First-principles data

We ran r2SCAN+rVV10 on wurtzite AlN with Y on 16.7% of the cation sites ((0001) film at -3% biaxial strain, one quasi-random Al40Y8N48 cell) (remark: the same calculation in HSE06 missed its lab check) and found that its computed band-gap energy (counting any defect levels) is 3.9 eV.
When wurtzite Zn0.67Mg0.33O with Y on 12.5% of the cation sites and compensating vacancies on 6.25% of the cation sites (stress-free, one quasi-random Zn23Mg16Y6O48 cell) is calculated with HSE06 (remark: this method missed its lab check), the computed band-gap energy (counting any defect levels) is 3.3 eV.
When Si-doped monoclinic HfO2 (P21/c) with 6.25% of cation sites substituted (Hf30Si2O64 SQS supercell, one configuration, matched to the polar phase's (111) plane at 0% biaxial strain, own lowest-energy orientation) is calculated with r²SCAN (remark: not checked against measurements; the monoclinic phase is strongly distorted), the computed band-gap energy (counting any defect levels) is 5.0 eV.
We ran DD-PBE0 on r2SCAN+rVV10 geometries on perovskite-structured SrSnO3 ((001) epilayer with -1% biaxial strain, sp. gr. P21/m) (remark: not checked against measurements) and found that its computed band-gap energy is 4.3 eV.
We ran HSE06 on r2SCAN+rVV10 geometries on wurtzite Al0.67Sc0.33N with La on 16.7% of the cation sites ((0001) film at -2% biaxial strain, one quasi-random Al24Sc16La8N48 cell, lowest unconstrained path found for polarization reversal in 48 formula units) and found that its computed band-gap energy (at the transition state) is 3.4 eV.
We ran LDA on tetragonal (P42/nmc) Hf0.5Zr0.5O2 with Se on 3.12% of the anion sites (no applied stress, one SQS realization with cell contents Hf16Zr16O62Se2) (remark: not checked against measurements; the tetragonal cell is distorted, and is tetragonal only on average) and found that its computed band-gap energy (counting any defect levels) is 2.4 eV.
When Ge-doped monoclinic ZrO2 (P21/c) with 6.25% of cation sites substituted (Zr30Ge2O64 SQS supercell, one configuration, matched to the polar phase's (001) plane at +1% biaxial strain, own lowest-energy orientation) is calculated with PBEsol (remark: not checked against measurements), the computed band-gap energy (counting any defect levels) is 3.5 eV.
When polar orthorhombic (space group No. 29) ZrO2 with Y on 6.25% of cation sites, compensating V_O on 1.56% and uncompensated V_O on 1.56% of O sites (fully relaxed, one Zr30Y2O62 SQS, lowest unconstrained polarization switching pathway found for 32 f.u.) is calculated with HSE06 on r2SCAN+rVV10 geometries, the computed band-gap energy (at the transition state) is 2.2 eV.
When Fe-doped polar orthorhombic HfO2 (Pca2₁) with Fe on 6.25% of cation sites and charge-compensating vacancies on 1.56% of O sites (no applied stress, one SQS realization with cell contents Hf30Fe2O63) is calculated with PBEsol (remark: not checked against measurements), the computed band-gap energy (counting any defect levels) is 0.9 eV.
When vacancy-compensated P21/c ZrO2 with 12.5 cation% Y and 3.12% of the O sites empty (dopants filling adjacent cation layers in sequence, layer normal along c of the polar phase) (Zr28Y4O62 cell at its equilibrium lattice parameters) is calculated with HSE06 (remark: not checked against measurements), the computed band-gap energy (counting any defect levels) is 5.2 eV.
When tetragonal (P42/nmc) ZrO2 with Ce on 6.25% of the cation sites (clamped to the polar phase's (001) plane at -1% biaxial strain, in its own lowest orientation, one quasi-random Zr30Ce2O64 cell) is calculated with HSE06 on r2SCAN+rVV10 geometries (remark: not checked against measurements), the computed band-gap energy (counting any defect levels) is 4.3 eV.
When perovskite (SrTiO3)_8 containing 1 substitutional C at Ti positions (sp. gr. P1, zero external stress) is calculated with HSE06 on r2SCAN+rVV10 geometries (remark: not checked against measurements), the computed band-gap energy is 3.7 eV.
When Al-doped tetragonal (P42/nmc) ZrO2 with Al on 6.25% of cation sites and compensating vacancies on 1.56% of O sites (no applied stress, one SQS realization with cell contents Zr30Al2O63) is calculated with HSE06 (remark: not checked against measurements), the computed band-gap energy (counting any defect levels) is 5.5 eV.
We ran HSE06 on r2SCAN+rVV10 geometries on RP-phase Sr4Ti3O10 ((001) film at 0% biaxial strain, space group Cmce) (remark: not checked against measurements; its symmetry isn't settled) and found that its computed band-gap energy is 3.4 eV.
We ran LDA on perovskite-structured GdScO3 ((001) epilayer with 0% biaxial strain, sp. gr. P21/m) (remark: not checked against measurements; functionals give different space groups; 4f levels left out) and found that its computed band-gap energy is 4.5 eV.
When perovskite-structured SrHfO3 ((111) epilayer with -2% biaxial strain, sp. gr. P21/c) is calculated with HSE06 on r2SCAN+rVV10 geometries (remark: not checked against measurements), the computed band-gap energy is 5.9 eV.
When Hf0.5Zr0.5O2:Gd (6.25 cat%) in the monoclinic P21/c phase with compensating V_O on 1.56% of sites (Hf15Zr15Gd2O63 SQS supercell, one configuration, matched to the polar phase's (001) plane at +2% biaxial strain, own lowest-energy orientation) is calculated with PBEsol (remark: not checked against measurements; 4f levels left out), the computed band-gap energy (counting any defect levels) is 3.7 eV.
When layered hexagonal Al0.75Sc0.25N with Zr donors on 12.5% of the cation sublattice and compensating metal-site vacancies on 4.17% of it, flat layers imposed (no applied stress, one SQS realization with cell contents Al28Sc12Zr6N48) is calculated with HSE06 on r2SCAN+rVV10 geometries (remark: this method missed its lab check), the computed band-gap energy (counting any defect levels) is 2.7 eV.
We ran HSE06 on r2SCAN+rVV10 geometries on polar orthorhombic (Pca21) Hf0.5Zr0.5O2 with In on 18.8% of the cation sites and compensating vacancies on 4.69% of the O sites (stress-free, one quasi-random Hf13Zr13In6O61 cell, lowest unconstrained path found for polarization reversal in 32 formula units) (remark: the polar phase is strongly distorted; a more distorted form of the stress-free polar phase is lower) and found that its computed band-gap energy (at the transition state) is 4.6 eV.
When wurtzite GaN doped with 33.3% Sc on the cation sites (film orientation (0001), biaxial strain +1%, one Ga32Sc16N48 SQS, switching path: uniform, via layered hexagonal) is calculated with HSE06 on r2SCAN+rVV10 geometries, the computed band-gap energy (at the transition state) is 3.1 eV.
We ran HSE06 on r2SCAN+rVV10 geometries on Y,Ga-codoped polar orthorhombic (Pca2_1) ZrO2 with Y on 3.12% and Ga on 3.12% of the cation sites and compensating vacancies on 1.56% of the O sites (stress-free, single Zr30YGaO63 special quasirandom structure, collective polarization reversal through the Pbcm intermediate with oxygen crossing the cation planes) and found that its computed band-gap energy (at the transition state) is 5.0 eV.
We ran HSE06 on r2SCAN+rVV10 geometries on wurtzite Ga0.75Sc0.25N doped with 8.33% Lu on the cation sites (stress-free, one Ga32Sc12Lu4N48 SQS, homogeneous ferroelectric reversal along the path through the layered-hexagonal nonpolar reference) and found that its computed band-gap energy (at the transition state) is 2.6 eV.
We ran LDA on ZrO2:Y,Si (antipolar Pbca, Y = 6.25% of cations, Si = 3.12% of cations, compensating V_O = 1.56% of O sites) (no applied stress, one SQS realization with cell contents Zr29Y2SiO63) (remark: not checked against measurements) and found that its computed band-gap energy (counting any defect levels) is 3.8 eV.
When antipolar orthorhombic (Pbca) ZrO2 with Mg on 3.12% of the cation sites and compensating vacancies on 1.56% of the O sites (clamped to the polar phase's (111) plane at -2% biaxial strain, in its own lowest orientation, one quasi-random Zr31MgO63 cell) is calculated with HSE06 on r2SCAN+rVV10 geometries (remark: not checked against measurements), the computed band-gap energy (counting any defect levels) is 5.3 eV.
When Ca-doped polar orthorhombic HfO2 (Pca2₁) with Ca on 9.38% of cation sites and charge-compensating vacancies on 4.69% of O sites (no applied stress, one SQS realization with cell contents Hf29Ca3O61) is calculated with HSE06 (remark: not checked against measurements; the polar phase is strongly distorted; a more distorted form of the stress-free polar phase is lower), the computed band-gap energy (counting any defect levels) is 5.6 eV.
When zinc-blende-type AlN alloyed with In at a cation fraction of 41.7% (no applied stress, one SQS realization with cell contents Al28In20N48) is calculated with r2SCAN+rVV10 (remark: the same calculation in HSE06 missed its lab check), the computed band-gap energy (counting any defect levels) is 1.9 eV.
We ran HSE06 on r2SCAN+rVV10 geometries on tetragonal (P42/nmc) Hf0.5Zr0.5O2 with Al on 12.5% of the cation sites and compensating vacancies on 3.12% of the O sites (clamped to the polar phase's (001) plane at -2% biaxial strain, in its own lowest orientation, one quasi-random Hf14Zr14Al4O62 cell) (remark: not checked against measurements; the tetragonal cell is distorted, and is tetragonal only on average) and found that its computed band-gap energy (counting any defect levels) is 5.5 eV.
We ran HSE06 on r2SCAN+rVV10 geometries on AlN in the NaCl (B1) structure containing 4.17% magnesium and 4.17% hafnium on the metal sites (no applied stress, one SQS realization with cell contents Al44Mg2Hf2N48) (remark: this method missed its lab check) and found that its computed band-gap energy (counting any defect levels) is 4.2 eV.
We ran LDA on the WS2/MoS2/MoS2 heterotrilayer (top to bottom) with stacking order AbA CaC AbA (stacking listed bottom to top, anions in uppercase, layers strained to a common in-plane lattice constant) (remark: not checked against measurements) and found that its computed band-gap energy is 1.0 eV.
We ran HSE06 on r2SCAN+rVV10 geometries on perovskite BaTiO3:Sc,Ta (1 Sc_Ti + 1 Ta_Ti per 8 f.u.) (lowest-energy arrangement identified, zero stress, space group Cm (No. 8)) (remark: not checked against measurements) and found that its computed band-gap energy is 3.6 eV.
When Al-doped polar orthorhombic ZrO2 (Pca2₁) with Al on 12.5% of cation sites and charge-compensating vacancies on 3.12% of O sites (stress-free, single Zr28Al4O62 special quasirandom structure, collective polarization reversal through the Pbcm intermediate with oxygen crossing the cation planes) is calculated with HSE06 on r2SCAN+rVV10 geometries (remark: the polar phase is strongly distorted), the computed band-gap energy (at the transition state) is 5.0 eV.
When rs-MgO (16-f.u. supercell, 8 Mg replaced with Sr) (one SQS realization, zero-stress geometry, s.g. P1) is calculated with LDA (remark: not checked against measurements), the computed band-gap energy is 2.9 eV.